Task: estimate the SOGGA result for NiPdScMg in F-43m, cubic (remark: without LO-TO splitting).
Answer: highest-frequency Γ mode without LO–TO splitting 295 cm-1

Q: What does BLYP give for Mo3IrRuAl3 in P3m1?
A: The volume is 16.5 Å³/atom.

Task: estimate the HISS result for SrRhP in P-6m2.
Answer: theoretical energy band gap 0.00 eV

Task: estimate the MACE-MPA-0 (machine-learned potential) result for PdRb2O2 in Cmc21, orthorhombic (constrained to the K2PdO2 lattice) (remark: without LO-TO splitting).
Answer: highest-frequency Γ mode without LO–TO splitting 441 cm-1